Calculated properties

Task: estimate the r2SCAN+rVV10 result for C (No. 194).
Answer: C 2p PDOS at EF (states/eV/C atom) 0.012

Q: What does r²SCAN give for Ba3Ag3Au2 (No. 63)?
A: The Ba 5d PDOS at EF (states/eV/Ba atom) is 0.66, the Ag 4d PDOS at EF (states/eV/Ag atom) is 0.024 and the Au 5d PDOS at EF (states/eV/Au atom) is 0.041.

Q: What does r²SCAN give for Zn2MoO4(TeO3) (No. 4)?
A: The shear modulus G is 25.7 GPa, the Young's modulus is 66.0 GPa, the Poisson's ratio ν is 0.28, the ρ is 4.96 g cm⁻³, the bulk modulus B is 45.3 GPa and the universal anisotropy factor AU is 0.72.
Experimentally, it has a density of 4.978 g/cm³ (monoclinic, from X-ray cell).

Q: What does r²SCAN give for NaAgZr2F11 (P-1)?
A: The main component Vzz of the EFG tensor at Na is 1.27 ×10²¹ V/m², the Na quadrupolar asymmetry parameter ηQ is 0.52, the magnitude of the Na quadrupole coupling constant is 3.20 MHz, the maximum sodium nuclear quadrupole resonance (NQR) frequency is 1.67 MHz, the main component Vzz of the EFG tensor at Ag is -22.6 ×10²¹ V/m² and the Ag quadrupolar asymmetry parameter ηQ is 0.56.